Calculated properties

formula & symmetry & case & method & remark & calculated electronic band gap [eV] & lab value \\
\hline
titanium trialuminide (TiAl$_3$) & Fm$\bar{3}$m & - & DFT-LDA & - & 0.00 & TiAl3 (phase not stated): band gap 0 eV (metallic, no gap) \\
SrCd$_2$As$_2$ & P$\bar{3}$m1 & - & HSE06@PBE & - & 0.79 & - \\
Li$_9$BiSb$_2$ & Immm & (001) plane strained biaxially by +0.75% & evGW@r²SCAN & doubtful: the k-mesh, or the interpolation on it, may be too coarse & 1.13 & - \\
Ca$_2$HgO$_2$Cl$_2$ & C2/m & - & DD-RSH-CAM & - & 6.21 & - \\
tetragonal Nb$_5$Ge$_3$ & - & (100) plane strained biaxially by +0.5% & HSE12s & - & 0.00 & unstrained Nb5Ge3 (I4/mcm): band gap 0 eV (a metal, no gap) \\
Rb$_2$TlBr$_3$ & Immm & - & RS-DDH & - & 5.63 & - \\
BaSrZrTiO$_6$ & F$\bar{4}$3m & ε_[001] = +1.5%, uniaxial & HSE06 hybrid DFT & - & 3.82 & - \\
Al$_2$TeS & P4/mmm & - & HSEsol & - & 0.00 & - \\
Rb$_3$Cs$_3$Cd$_6$AsP$_5$ & P31m & - & SCAN0 & - & 1.60 & - \\
Y$_3$Co$_2$In$_4$ & P$\bar{6}$ & - & HSE06 hybrid DFT & - & 0.00 & - \\
BaLaAgS$_3$ & Cmcm & - & HSE06 hybrid DFT & - & 2.71 & - \\
CaF2 & Fm-3m & +1.5% biaxial strain in the (110) plane & HSE06 hybrid DFT & - & 9.21 & unstrained CaF2 (Fm-3m): band gap 12.0 eV (approximate value) \\
Hf$_2$Ni$_2$Au & P4/mbm & (100) plane strained biaxially by -2% & r2SCAN meta-GGA & - & 0.00 & - \\
GaSCl & P2$_1$/m & - & PBEsol+D3 & - & 2.74 & - \\
Rb$_2$PdH$_6$ & Fm$\bar{3}$m & - & vdW-DF-C09 & - & 3.78 & - \\
Li$_2$RaGeSe$_4$ & I$\bar{4}$2m & under uniaxial strain of -2.4% in the [100] direction, other dimensions fixed & SOGGA & - & 1.24 & - \\